| Crystal | Case | Functional | Remark | ⁷¹Ga C_Q [MHz] | Quadrupole asymmetry parameter η |
|---|---|---|---|---|---|
| amorphous-phase Ga2O3 | Ga atom (bonded to 4 O; 3.16 Å from the defect) at interstitial H (charge -1; as H on metal; nearest metals Ga at 1.5 Å, Ga at 2.4 Å, Ga at 3.1 Å, Ga at 3.2 Å and Ga at 3.3 Å) | r2SCAN | such values missed their lab check; a learned potential made the glass; usually not the lowest form at this charge | -13.7 | 0.87 |